DFT results

We ran r²SCAN on a (0001)-oriented Ag1 O6 Sb1 Te1 surface in P-31c, No. 163 and found that its surface formation energy is 0.35 J/m². When a (1 1 0)-oriented Mo1 Na1 O6 Si2 surface in C2/c, No. 15 is calculated with r²SCAN, the surface formation energy is 1.31 J/m². We ran r²SCAN on the (3-1-21) surface of Fe3NiGe4 in R3 and found that its surface formation energy is 1.18 J/m². When a (3 1 0)-oriented Mg1 Te4 Ti2 surface in Fd-3m, No. 227 is calculated with r2SCAN+rVV10, the surface formation energy is 0.57 J/m². We ran r²SCAN on the (001) surface of tetragonal scheelite BiVO4 in I41/a and found that its surface formation energy is 0.43 J/m². We ran r2SCAN+rVV10 on a (1 1 -1)-oriented ordered Sr0.5Ca0.5AgBi surface in P21/m, No. 11 and found that its surface formation energy is 0.70 J/m². We ran r2SCAN+rVV10 on a (2 0 1)-oriented In1 Sb1 Sn3 surface in C2/m, No. 12 and found that its surface formation energy is 0.70 J/m². When a (0 0 1)-oriented Si3 V1 W4 surface in I4/mcm, No. 140 is calculated with r²SCAN, the surface formation energy is 2.56 J/m². We ran r²SCAN on a (2 0 -3)-oriented Al3 Ca2 Mn1 surface in C2, No. 5 and found that its surface formation energy is 1.05 J/m². We ran r²SCAN on a (1 3 0)-oriented B3 Co1 Ti1 W2 surface in Cmcm, No. 63 (no spin) and found that its surface formation energy is 3.37 J/m². When the (100) surface of Mn2Ir3Al3 in P4/mmm is calculated with r²SCAN, the surface formation energy is 1.99 J/m². When a (1 0 3)-oriented O7 Ta2 Tc1 surface in I-4m2, No. 119 is calculated with r²SCAN, the surface formation energy is 1.44 J/m². We ran r²SCAN on a (21-30)-oriented C14 TaFe2 surface and found that its surface formation energy is 3.01 J/m². We ran r²SCAN on a (11-20)-oriented Hg1 Li2 O2 surface in R-3m, No. 166 and found that its surface formation energy is 0.45 J/m². We ran r²SCAN on a (2 2 1)-oriented Co3 Ga8 Mn1 surface in P4/mmm, No. 123 and found that its surface formation energy is 1.26 J/m². When the (130) surface of K6OSe2 in Cmce is calculated with r²SCAN, the surface formation energy is 0.26 J/m². We ran r²SCAN on a (0 1 0)-oriented Cs1 F4 Pd1 surface in C2/c, No. 15 and found that its surface formation energy is 0.33 J/m². When a (0 1 0)-oriented Fe2 Ge1 S8 Zn3 surface in Pc, No. 7 is calculated with r²SCAN, the surface formation energy is 0.29 J/m². When a (11-22)-oriented Co2 Fe3 Y1 surface in P6/mmm, No. 191 is calculated with r²SCAN, the surface formation energy is 2.17 J/m². We ran r²SCAN on the (112) surface of Ni6CuGa in P4/mmm and found that its surface formation energy is 1.88 J/m². We ran r²SCAN on a (11-23)-oriented Fe5 Nb2 Zr1 surface in R3m, No. 160 and found that its surface formation energy is 2.60 J/m². We ran r²SCAN on a (2 1 1)-oriented Cr4 Lu1 Si2 surface in Pnnm, No. 58 and found that its surface formation energy is 1.80 J/m². When a (0001)-oriented Pb1 Se2 Sn1 surface in R-3m, No. 166 is calculated with r2SCAN+rVV10, the surface formation energy is 0.40 J/m². We ran r²SCAN on a (1 0 3)-oriented Al1 H4 Y3 surface in P4/mmm, No. 123 and found that its surface formation energy is 1.35 J/m².